DFT results

r2SCAN gives neutral Mn<sub>Rh</sub> in MnRh<sub>2</sub>Zr (Fm-3m, #225) (32-atom cell) a density of electronic states g(E) within roughly 0.4 eV on either side of the Fermi level of 0.486 states/eV per atom, a spin polarization near E<sub>F</sub> of -8.31 %, a total magnetization of the cell of 41.77 μ_B and a largest atomic spin magnetic moment of 4.197 μ_B.